DFT results

## tetragonal Zn2TiO4 (dizinc titanate) [No. 95]
r2SCAN with the gap of HSE06, with independent particles results
film's extinction coefficient k at 633 nm: 0.00
film's refractive index n at 633 nm: 2.15